First-principles data

amorphous Zr0.8Mg0.2O1.8/1L-MoS2 interface by r²SCAN (remark: a learned potential made the glass; this method failed its lab check) → insulator density 4.892 g/cm³, insulator's optical permittivity 4.173
amorphous Mg0.9Sm0.1O1.05/Si3Ge interface by r²SCAN (remark: a learned potential made the glass; this method failed its lab check) → insulator density 3.702 g/cm³, insulator's optical permittivity 3.087
amorphous Al0.5Si0.5O1.27N0.32/InAlAs2 interface by r²SCAN (remark: a learned potential made the glass; this method failed its lab check) → insulator density 2.522 g/cm³, insulator's optical permittivity 2.599
amorphous La0.6Ta0.4O1.9 on GaAs by r²SCAN (remark: a learned potential made the glass; this method failed its lab check) → insulator density 6.863 g/cm³, insulator's optical permittivity 4.043
amorphous La0.7P0.3O1.8 on GaN by r²SCAN (remark: a learned potential made the glass) → insulator density 5.143 g/cm³, insulator's optical permittivity 3.423
amorphous B0.9Ga0.1O1.5/GaN interface by r²SCAN (remark: a learned potential made the glass) → insulator density 1.843 g/cm³, insulator's optical permittivity 2.046
amorphous BexBa1−xO (x = 0.9)/4H-SiC interface by r²SCAN (remark: a learned potential made the glass) → insulator density 3.040 g/cm³, insulator's optical permittivity 2.736
amorphous Al0.5Zr0.5O1.27N0.32 on monolayer MoSe2 by r²SCAN (remark: a learned potential made the glass; this method failed its lab check) → insulator density 4.238 g/cm³, insulator's optical permittivity 4.093
amorphous Mg0.7Dy0.3O1.15/GaN interface by r²SCAN (remark: a learned potential made the glass) → insulator density 5.040 g/cm³, insulator's optical permittivity 3.250
amorphous B2Ti2O7/4H-SiC interface by r²SCAN (remark: a learned potential made the glass) → insulator density 2.398 g/cm³, insulator's optical permittivity 3.129
amorphous SixTi1−xO2 (x = 0.7)/1L-MoS2 interface by r²SCAN (remark: a learned potential made the glass; this method failed its lab check) → insulator density 2.359 g/cm³, insulator's optical permittivity 2.533
amorphous Si0.9Ti0.1O1.22N0.52/4H-SiC interface by r²SCAN (remark: a learned potential made the glass) → insulator density 2.406 g/cm³, insulator's optical permittivity 2.715
amorphous Al2Si2O7/1L-WS2 interface by r²SCAN (remark: a learned potential made the glass; this method failed its lab check) → insulator density 2.375 g/cm³, insulator's optical permittivity 2.264
amorphous Hf0.8Be0.2O1.8/4H-SiC interface by r²SCAN (remark: a learned potential made the glass) → insulator density 8.361 g/cm³, insulator's optical permittivity 3.982
amorphous Si0.8Al0.2O1.38N0.35/4H-SiC interface by r²SCAN (remark: a learned potential made the glass) → insulator density 2.407 g/cm³, insulator's optical permittivity 2.462
amorphous B0.8Sc0.2O1.5/Ge interface by r²SCAN (remark: a learned potential made the glass; this method failed its lab check) → insulator density 2.054 g/cm³, insulator's optical permittivity 2.388
amorphous Hf0.7Ga0.3O1.85/In2AsP interface by r²SCAN (remark: a learned potential made the glass; this method failed its lab check) → insulator density 7.637 g/cm³, insulator's optical permittivity 3.803
amorphous Be0.5Zr0.5O1.09N0.27/1L-WS2 interface by r²SCAN (remark: a learned potential made the glass; this method failed its lab check) → insulator density 4.488 g/cm³, insulator's optical permittivity 4.505
amorphous Ga1O1.29N0.14 on monolayer WS2 by r²SCAN (remark: a learned potential made the glass; this method failed its lab check) → insulator density 5.039 g/cm³, insulator's optical permittivity 3.616
amorphous Ge2Sm2O7/GaN interface by r²SCAN (remark: a learned potential made the glass) → insulator density 5.545 g/cm³, insulator's optical permittivity 3.304
amorphous Sm0.9Zr0.1O1.55 on 4H-SiC by r²SCAN (remark: a learned potential made the glass) → insulator density 6.719 g/cm³, insulator's optical permittivity 3.947
amorphous Ge0.7B0.3O1.13N0.48/4H-SiC interface by r²SCAN (remark: a learned potential made the glass) → insulator density 3.543 g/cm³, insulator's optical permittivity 2.986
amorphous Pr0.5Si0.5O1.07N0.46 on GaN by r²SCAN (remark: a learned potential made the glass) → insulator density 4.912 g/cm³, insulator's optical permittivity 3.836
amorphous Ga0.7La0.3O1.5/1L-WS2 interface by r²SCAN (remark: a learned potential made the glass; this method failed its lab check) → insulator density 5.318 g/cm³, insulator's optical permittivity 3.570
amorphous Al2Hf2O7/1L-MoTe2 interface by r²SCAN (remark: a learned potential made the glass; this method failed its lab check) → insulator density 6.537 g/cm³, insulator's optical permittivity 3.517
amorphous Si0.9B0.1O1.95 on InAs by r²SCAN (remark: a learned potential made the glass; this method failed its lab check) → insulator density 2.232 g/cm³, insulator's optical permittivity 2.149
amorphous Si0.8Ga0.2O1.9 on GaP by r²SCAN (remark: a learned potential made the glass; this method failed its lab check) → insulator density 2.540 g/cm³, insulator's optical permittivity 2.227
amorphous Ga2O3/4H-SiC interface by r²SCAN (remark: a learned potential made the glass) → insulator density 4.987 g/cm³, insulator's optical permittivity 3.396
amorphous Hf0.6Mg0.4O1.6/GaN interface by r²SCAN (remark: a learned potential made the glass) → insulator density 7.271 g/cm³, insulator's optical permittivity 3.674
amorphous Si0.8Y0.2O1.63N0.18/GaN interface by r²SCAN (remark: a learned potential made the glass) → insulator density 2.826 g/cm³, insulator's optical permittivity 2.561
amorphous Ge0.9Mg0.1O1.9/GaN interface by r²SCAN (remark: a learned potential made the glass) → insulator density 3.625 g/cm³, insulator's optical permittivity 2.643
amorphous Ta0.9Sr0.1O2.35/Si interface by r²SCAN (remark: a learned potential made the glass; this method failed its lab check) → insulator density 6.821 g/cm³, insulator's optical permittivity 3.843